First-principles data

Formula, Case, Method, Remark, Share of O in the valence band edge, Share of Ti in the conduction band edge, Share of O in the conduction band edge
rutile TiO2 with 2 Ti replaced by Ga and 1 by W in a supercell of 16 formula units, "lowest arrangement found, stress-free, space group Fmm2", r2SCAN+rVV10, not checked against measurements, 0.98, 0.94, 0.05